Simulation summary

According to r²SCAN+rVV10, amorphous AlMgOxNy (Al:Mg = 53:47, O:N = 93:7) (remark: a learned potential made the glass; this method failed its lab check; its conductivities tend to be low) has an AF thermal conductivity at 600 K of 1.78 W m⁻¹ K⁻¹.
At the r²SCAN+rVV10 level, amorphous Ti0.84Si0.09Nb0.07O2.035 (remark: a learned potential made the glass; this method failed its lab check; its conductivities tend to be low) shows an AF thermal conductivity at 600 K of 1.39 W m⁻¹ K⁻¹.
At the r²SCAN+rVV10 level, amorphous Ge37Se63 (remark: a learned potential made the glass; this method failed its lab check; its conductivities tend to be low) shows an AF thermal conductivity at 600 K of 0.170 W m⁻¹ K⁻¹.
At the r²SCAN+rVV10 level, amorphous La0.81Al0.19O1.5 (remark: a learned potential made the glass; this method failed its lab check; its conductivities tend to be low) shows an AF thermal conductivity at 100 K of 0.422 W m⁻¹ K⁻¹, an AF thermal conductivity at 150 K of 0.554 W m⁻¹ K⁻¹, an AF thermal conductivity at 200 K of 0.637 W m⁻¹ K⁻¹, an AF thermal conductivity at 250 K of 0.691 W m⁻¹ K⁻¹, an AF thermal conductivity at 400 K of 0.766 W m⁻¹ K⁻¹ and an AF thermal conductivity at 500 K of 0.788 W m⁻¹ K⁻¹.
At the r²SCAN+rVV10 level, amorphous Si–C–N (9 at.% Si, 85 at.% C and 6 at.% N, ρ = 3.176 g/cm³) (remark: a learned potential made the glass; the glass is under strong stress; this method failed its lab check; its conductivities tend to be low) shows an AF thermal conductivity at 600 K of 2.73 W m⁻¹ K⁻¹.
At the r²SCAN+rVV10 level, amorphous Ge0.4Te0.42Se0.18 (remark: a learned potential made the glass; this method failed its lab check; its conductivities tend to be low) shows an AF thermal conductivity at 100 K of 0.137 W m⁻¹ K⁻¹, an AF thermal conductivity at 150 K of 0.143 W m⁻¹ K⁻¹, an AF thermal conductivity at 200 K of 0.145 W m⁻¹ K⁻¹, an AF thermal conductivity at 250 K of 0.147 W m⁻¹ K⁻¹, an AF thermal conductivity at 400 K of 0.148 W m⁻¹ K⁻¹ and an AF thermal conductivity at 500 K of 0.148 W m⁻¹ K⁻¹.
According to r²SCAN+rVV10, amorphous Hf0.61Ta0.31Ba0.08O2.075 (remark: a learned potential made the glass; this method failed its lab check; its conductivities tend to be low) has an AF thermal conductivity at 100 K of 0.367 W m⁻¹ K⁻¹, an AF thermal conductivity at 150 K of 0.499 W m⁻¹ K⁻¹, an AF thermal conductivity at 200 K of 0.602 W m⁻¹ K⁻¹, an AF thermal conductivity at 250 K of 0.679 W m⁻¹ K⁻¹, an AF thermal conductivity at 400 K of 0.807 W m⁻¹ K⁻¹ and an AF thermal conductivity at 500 K of 0.848 W m⁻¹ K⁻¹.
At the r²SCAN+rVV10 level, amorphous Si61La34Al5 oxynitride with 19% N (remark: a learned potential made the glass; this method failed its lab check; its conductivities tend to be low) shows an AF thermal conductivity at 600 K of 0.814 W m⁻¹ K⁻¹.
At the r²SCAN+rVV10 level, amorphous Ta0.74Ti0.26O2.37 (remark: a learned potential made the glass; this method failed its lab check; its conductivities tend to be low) shows an AF thermal conductivity at 600 K of 0.901 W m⁻¹ K⁻¹.
At the r²SCAN+rVV10 level, amorphous Sn0.6Ga0.21Al0.19O1.8 (remark: a learned potential made the glass; this method failed its lab check; its conductivities tend to be low) shows an AF thermal conductivity at 600 K of 0.986 W m⁻¹ K⁻¹.
According to r²SCAN+rVV10, amorphous SiZrOxNy (Si:Zr = 95:5, O:N = 60:40) (remark: a learned potential made the glass; the cells have voids; this method failed its lab check; its conductivities tend to be low) has an AF thermal conductivity at 600 K of 1.15 W m⁻¹ K⁻¹.
At the r²SCAN+rVV10 level, amorphous SiLaOxNy (Si:La = 76:24, O:N = 52:48) (remark: a learned potential made the glass; this method failed its lab check; its conductivities tend to be low) shows an AF thermal conductivity at 600 K of 0.951 W m⁻¹ K⁻¹.
At the r²SCAN+rVV10 level, amorphous Ge0.34Te0.3S0.36 (remark: a learned potential made the glass; this method failed its lab check; its conductivities tend to be low) shows an AF thermal conductivity at 100 K of 0.131 W m⁻¹ K⁻¹, an AF thermal conductivity at 150 K of 0.141 W m⁻¹ K⁻¹, an AF thermal conductivity at 200 K of 0.145 W m⁻¹ K⁻¹, an AF thermal conductivity at 250 K of 0.148 W m⁻¹ K⁻¹, an AF thermal conductivity at 400 K of 0.151 W m⁻¹ K⁻¹ and an AF thermal conductivity at 500 K of 0.151 W m⁻¹ K⁻¹.
At the r²SCAN+rVV10 level, amorphous Ga95Mg5 oxide (remark: a learned potential made the glass; this method failed its lab check; its conductivities tend to be low) shows an AF thermal conductivity at 100 K of 0.490 W m⁻¹ K⁻¹, an AF thermal conductivity at 150 K of 0.660 W m⁻¹ K⁻¹, an AF thermal conductivity at 200 K of 0.773 W m⁻¹ K⁻¹, an AF thermal conductivity at 250 K of 0.851 W m⁻¹ K⁻¹, an AF thermal conductivity at 400 K of 0.974 W m⁻¹ K⁻¹ and an AF thermal conductivity at 500 K of 1.01 W m⁻¹ K⁻¹.
According to r²SCAN+rVV10, amorphous Ge0.29Se0.46S0.25 (remark: a learned potential made the glass; this method failed its lab check; its conductivities tend to be low) has an AF thermal conductivity at 600 K of 0.147 W m⁻¹ K⁻¹.
At the r²SCAN+rVV10 level, amorphous SiAlOxNy (Si:Al = 53:47, O:N = 61:39) (remark: a learned potential made the glass; this method failed its lab check; its conductivities tend to be low) shows an AF thermal conductivity at 600 K of 1.59 W m⁻¹ K⁻¹.
According to r²SCAN+rVV10, amorphous Ag0.05Se0.95 (remark: a learned potential made the glass; this method failed its lab check; its conductivities tend to be low) has an AF thermal conductivity at 600 K of 0.147 W m⁻¹ K⁻¹.
At the r²SCAN+rVV10 level, amorphous Si50Ca40P10 oxide (remark: a learned potential made the glass; this method failed its lab check; its conductivities tend to be low) shows an AF thermal conductivity at 100 K of 0.441 W m⁻¹ K⁻¹, an AF thermal conductivity at 150 K of 0.584 W m⁻¹ K⁻¹, an AF thermal conductivity at 200 K of 0.674 W m⁻¹ K⁻¹, an AF thermal conductivity at 250 K of 0.735 W m⁻¹ K⁻¹, an AF thermal conductivity at 400 K of 0.838 W m⁻¹ K⁻¹ and an AF thermal conductivity at 500 K of 0.875 W m⁻¹ K⁻¹.
At the r²SCAN+rVV10 level, amorphous C-H (14 at.% H, balance C, ρ = 2.292 g/cm³) (remark: a learned potential made the glass; this method failed its lab check; its conductivities tend to be low) shows an AF thermal conductivity at 100 K of 0.432 W m⁻¹ K⁻¹, an AF thermal conductivity at 150 K of 0.764 W m⁻¹ K⁻¹, an AF thermal conductivity at 200 K of 1.09 W m⁻¹ K⁻¹, an AF thermal conductivity at 250 K of 1.37 W m⁻¹ K⁻¹, an AF thermal conductivity at 400 K of 1.99 W m⁻¹ K⁻¹ and an AF thermal conductivity at 500 K of 2.24 W m⁻¹ K⁻¹.
At the r²SCAN+rVV10 level, amorphous Si0.1Al0.07Te0.83O1.965 (remark: a learned potential made the glass; this method failed its lab check; its conductivities tend to be low) shows an AF thermal conductivity at 600 K of 0.602 W m⁻¹ K⁻¹.
At the r²SCAN+rVV10 level, amorphous In48Sn45Ga7 oxide (remark: a learned potential made the glass; this method failed its lab check; its conductivities tend to be low) shows an AF thermal conductivity at 600 K of 0.914 W m⁻¹ K⁻¹.
At the r²SCAN+rVV10 level, amorphous In0.68Si0.26Al0.06O1.63 (remark: a learned potential made the glass; this method failed its lab check; its conductivities tend to be low) shows an AF thermal conductivity at 100 K of 0.393 W m⁻¹ K⁻¹, an AF thermal conductivity at 150 K of 0.505 W m⁻¹ K⁻¹, an AF thermal conductivity at 200 K of 0.579 W m⁻¹ K⁻¹, an AF thermal conductivity at 250 K of 0.629 W m⁻¹ K⁻¹, an AF thermal conductivity at 400 K of 0.710 W m⁻¹ K⁻¹ and an AF thermal conductivity at 500 K of 0.736 W m⁻¹ K⁻¹.
At the r²SCAN+rVV10 level, amorphous Zr0.38Nb0.33Hf0.29O2.165 (remark: a learned potential made the glass; this method failed its lab check; its conductivities tend to be low) shows an AF thermal conductivity at 100 K of 0.421 W m⁻¹ K⁻¹, an AF thermal conductivity at 150 K of 0.595 W m⁻¹ K⁻¹, an AF thermal conductivity at 200 K of 0.724 W m⁻¹ K⁻¹, an AF thermal conductivity at 250 K of 0.818 W m⁻¹ K⁻¹, an AF thermal conductivity at 400 K of 0.971 W m⁻¹ K⁻¹ and an AF thermal conductivity at 500 K of 1.02 W m⁻¹ K⁻¹.
According to r²SCAN+rVV10, amorphous Ge–Sb–Te (25 at.% Ge, 25 at.% Sb and 50 at.% Te) (remark: a learned potential made the glass; this method failed its lab check; its conductivities tend to be low) has an AF thermal conductivity at 600 K of 0.162 W m⁻¹ K⁻¹.